First-principles data

hexagonal Mg3RuPd2Sn3 (P-62m), (10-10) slab, film 6.6 angstroms in thickness by r²SCAN → WF 4.28 eV
MnCo8 (I4/mmm), (001) surface, 6.9 Å film by vdW-DF2 → WF 4.90 eV
monoclinic Ba2CaTaO6 (C2/m), (010) slab, film 5.9 angstroms in thickness by PBEsol → WF 5.11 eV
tetragonal La5In3 (I4/mcm), (101) slab, film 5.5 angstroms in thickness by HISS → WF 2.93 eV